Simulation summary

Compound  Symmetry  System  Functional  Density of states within about 0.4 eV of the Fermi level [states/eV per atom]
SrAu2Ag2  I4/mmm  Pd substituting for Ag, 1 in 10  BEEF-vdW  0.333
Mo-Ru-Ni compound MoRu2Ni2  Fmm2  -  LDA  1.249
Ba2Zn4Ga3Si (barium zinc gallium silicide)  P-4m2  neutral Zn vacancy defect (site 3 of 3), 30 atoms/cell  BEEF-vdW  0.482
As3PS3Y8  R-3m  -  r2SCAN+SOC  0.353